Computed values

[PBEsol] PbMg2SeTe2 in Imm2, no. 44: calculated band gap = 1.3 eV